{"formula": "amorphous InGaZnO4 (cooled at 3 K/ps)", "case": "O atom (bonded to 2 In and 1 Ga; to 2 In, 1 Ga and 1 Zn without the defect; 3.36 Å from the defect) at an O vacancy (charge 0; the missing O was bonded to 1 In, 1 Ga and 1 Zn; nearest metals In at 1.7 Å, Zn at 2.0 Å, Ga at 2.1 Å, Zn at 2.8 Å and Ga at 3.1 Å)", "xc": "DFT (r2SCAN)", "remark": "not checked against measurements; a learned potential made the glass; it may ionize in a larger cell; with the core hole its sign may differ", "initial-state O 1s binding-energy shift (relative to its element's mean in the defect-free film) [eV]": -0.14, "initial-state O 1s binding-energy shift (relative to the same atom without the defect) [eV]": -0.07}
{"formula": "amorphous mixed oxide of indium, gallium and zinc in the atomic proportions 3:1:2", "case": "O atom (of those within 4 Å) whose 1s level changes most at an O vacancy (charge +2)", "xc": "LAK on r2SCAN geometries", "remark": "such values missed their lab check; a learned potential made the glass; some sites include a lasting rearrangement of the glass", "size of the quadrupole coupling C_Q of ¹⁷O (mean over the 3 sites where it's bonded to 3 In) [MHz]": 4.75, "size of the quadrupole coupling C_Q of ¹⁷O (mean over the 3 sites where it's bonded to 1 In, 1 Ga and 1 Zn) [MHz]": 3.33}
{"formula": "pristine monoclinic HfO₂(-111)", "case": "surface Hf atom (bonded to 6 O; 1.4 Å below the surface's top heavy atom; one of 9 alike)", "xc": "PBEsol ΔSCF on r2SCAN+rVV10 geometries", "remark": "its lab check passed, but had no case like this; its calibration, in a metal, may not carry over; less sure for a transition metal in a compound", "core-level Hf 4f7/2 binding energy (from the vacuum level, calibrated to one measured line) [eV]": 21.35}
{"formula": "asymmetric CSL boundary of fcc Cu with an N interstitial, Σ75, 52.2°, (3 -4 0)/(2 -11 10)", "case": "site ranked 12 of 90 from the most stable by a learned potential, 1.04 solute atoms per nm²", "xc": "LAK + Landauer transport", "remark": "the same calculation in r2SCAN missed its lab check on pure metals' clean boundaries", "specific resistance added to the clean boundary's [fΩ m²]": 0.149, "specific resistance [fΩ m²]": 0.350, "mean electron reflection probability [%]": 29.0, "Landauer conductance per area [×10¹⁵ S/m²]": 0.8279}
{"formula": "aqueous-phase ligand substitution [Co(H₂O)₆]²⁺ + C₃H₆NO₃⁻ → [Co(C₃H₆NO₃)(H₂O)₄]⁺ + 2 H₂O", "case": "ligand, in any protonation state: L-serinate", "xc": "r2SCAN-D4/SMD//B3LYP-D4 with no outer waters", "remark": "the same calculation in ωB97M-V/SMD missed its lab check; the method's mean absolute error on like measurements is 8.8 log units", "log10 of the binding constant at 25 °C": 13.7}
{"formula": "the gas-phase reaction Si(CH3)2(N(CH3)2)2 + Si(NH2)4 → Si(CH3)2(NH2)(N(CH3)2) + Si(NH2)3(N(CH3)2)", "case": "second reactant: a molecular model of an amino group; surface modeled: silicon nitride", "xc": "ωB97M-V on a saddle from the learned potential OrbMol-v2", "remark": "not checked against measurements; DFT didn't confirm this saddle", "transition-state electronic energy relative to the separated reactants (singlet path, step 2 of 2) [kJ/mol]": 92.9}
{"formula": "Al-substituted polar orthorhombic Hf₀.₅Zr₀.₅O₂ with Al on 6.25% of cation sites and 1.56% of the O sites vacant to compensate it", "case": "(111) film at +2% biaxial strain, one quasi-random Hf15Zr15Al2O63 cell, uniform polarization reversal with the polar and spacer layers swapping roles", "xc": "r2SCAN+rVV10", "mean travel of the anions relative to the cations [Å]": 0.382, "effective charge of an anion over its travel [e]": -1.95}
{"formula": "Heusler MgNi₂Sn", "case": "r2SCAN structure", "xc": "LAK + Boltzmann transport with a constant mean free path", "remark": "not checked against measurements", "transverse orbital magnetoresistance Δρ/ρ (averaged over three axes, with field times mean free path at 100 T nm) [%]": 0.79, "transverse orbital magnetoresistance Δρ/ρ (averaged over three axes, with field times mean free path at 1000 T nm) [%]": 18, "longitudinal orbital magnetoresistance Δρ/ρ (averaged over three axes, with field times mean free path at 100 T nm) [%]": 0.15, "longitudinal orbital magnetoresistance Δρ/ρ (averaged over three axes, with field times mean free path at 1000 T nm) [%]": 5.9}